Simulation summary

* clean Si(001)-(2×1) whose top two atomic layers are Ge, reaction GeH4(g) → GeH3* + H* (dissociative adsorption) at the two atoms of one dimer (bare Ge and bare Ge), 2.36 nm² simulation cell: r²SCAN+rVV10 (remark: this method missed its lab check on barriers) surface reaction barrier from the adsorbed reactant, E_act 0.68 eV, E_TS relative to separated reactants 0.30 eV, energy barrier of the reverse step 1.97 eV, overall kinetic barrier (largest cumulative energy climb between any state and a later one) 0.68 eV
* α-cristobalite SiO2(101) with 4.9 single silanols per nm², reaction O-WCl4* + GeH4 → O-WHCl3* + GeH3Cl (ligand swap with a co-reactant; following O-H* + WCl5 → O-WCl4* + HCl; the grafted W is bonded to one O and one OH of the surface), 1.63 nm² cell: rev-vdW-DF2//r²SCAN+rVV10 (remark: not checked against measurements) surface reaction barrier from the adsorbed reactant, E_act 0.94 eV, E_TS relative to separated reactants 0.67 eV, reverse barrier from the adsorbed products 0.55 eV